First-principles data

We ran rev-vdW-DF2 on Te2BiAsCl2 [Cm, #8] (remark: doubtful: it includes the strain energy of another functional's geometry) and found that its energy of mixing ΔE_mix (reference states: TeAsCl and TeBiCl, both in space group P63mc) is 12.19 meV atom⁻¹.